First-principles data

With HSE, we obtain for CuAg3Si2Se6 in P1 (at 1.5 GPa) a calculated direct band gap of 1.851 eV.